Computed values

IrRu3Si4 (space group #146) was studied in DFT (r2SCAN), where its bulk elastic modulus equals 197 GPa.
Within HSEsol, Be24GeTe32Zn7 (space group #215) is found to have a net magnetization of 0.00 Bohr magnetons per atom.
Within r2SCAN+U, BiK4O16Sr4V3 (space group #1) is found to have a modulus of rigidity (G) of 29 GPa and a Young's modulus of 74 GPa.
Within the study of a defect (r2SCAN+rVV10, against HSE06's band edges, with one trapped carrier's self-interaction removed), Li on the Mg site in BeMg2Te3 (space group #36) is found to have a dopant defect formation energy with E_F at the centre of the gap of -0.27 eV.
Within r2SCAN+U, La2LiO16Sr6V3 (space group #12) (remark: the magnetic order is undecided) is found to have a net magnetization of 0.07 Bohr magnetons per atom.
Within DFT (r2SCAN), Au3TaS4 (space group P-43m) is found to have a modulus of rigidity (G) of 18 GPa and a Young's modulus of 47 GPa.
Within DFT (r2SCAN), interstitial C in Ti6TaPd9 (space group Pmma) is found to have a binding energy of a single interstitial C atom of 0.64 eV, a V(host + one C atom) − V(host) of 6.7 Å3 and a difference in total cell magnetic moment (with minus without one interstitial C atom) of -6.23 μB.
Within DFT (r2SCAN), AsBiO6Sb2 (space group #2) is found to have a theoretical density of 6.01 g/cm³ and a crystal binding energy relative to isolated atoms of 4.08 eV atom⁻¹.
The (100) surface of AlHfF7 (space group P21/c) was studied in DFT (r2SCAN), where its surface energy σ equals 0.73 J m-2.
Within DFT (r2SCAN), As3KMg4 (space group #123) is found to have an average volume per atom of 25.5 Å³/atom.
orthorhombic yttrium tungstate was studied in r2SCAN+U, where its bulk elastic modulus equals 35 GPa.
Within DFT (r2SCAN), CaLiLuMg3N4 (space group #1) is found to have a net magnetization of 0.00 Bohr magnetons per atom.